Simulation summary

YCuSi (space group P63/mmc) was studied in r2SCAN meta-GGA, where its net moment equals 0.00 μB/atom.
Within r2SCAN meta-GGA, Ca1 O6 Sr1 Ta1 Y1 (space group P-1) is found to have a calculated band gap of 4.48 eV.
Mo3 O12 Pm2 (space group C2/c) was studied in HSE06 hybrid DFT, where its volume equals 14.5 Å³/atom.
Within r2SCAN meta-GGA, C12 Sc3 V11 (space group R-3) is found to have a volume of 10.3 Å³/atom.
Within r2SCAN meta-GGA, the (101) Ca2 F1 N1 surface (space group Pnma) (remark: on (101), C next to Ca, H to Ca and N) is found to have a barrier to splitting gaseous CH4 in r2SCAN of 0.30 eV, a barrier to splitting adsorbed CH4 in r2SCAN of 0.46 eV and a transition-state energy for splitting CH4 in r2SCAN of 0.30 eV.
Within r2SCAN meta-GGA, Ge1 Sc3 Si4 (space group Amm2) is found to have a net moment of 0.00 μB/atom.
Nb2 O6 Ti1 (space group P42/mnm) was studied in r2SCAN meta-GGA, where its energy of formation equals -2.95 eV/atom.
Fe3 Si6 Y2 (space group P-3m1) was studied in r2SCAN meta-GGA, where its volume equals 15.3 Å³/atom.
Within HSE06 hybrid DFT, Cu1 Ge1 P1 S1 (space group Pca21) is found to have a calculated band gap of 1.28 eV.
Within r2SCAN+rVV10, zinc-blende Sn0.5Ge0.5 is found to have a shear modulus of 36 GPa and a Young's modulus of 90 GPa.
Within HSE06 hybrid DFT, Na2BiInS4 (space group P2/c) is found to have a calculated least direct gap of 3.03 eV and a calculated band gap with spin-orbit coupling of 2.20 eV.
Within r2SCAN meta-GGA, La-123 (Ba2LaCu3O7) is found to have a density of 6.64 g/cm³, an energy above competing phases of 5 meV/atom, a cohesive energy of 5.07 eV/atom and a states at Fermi level of 0.23 per eV per atom.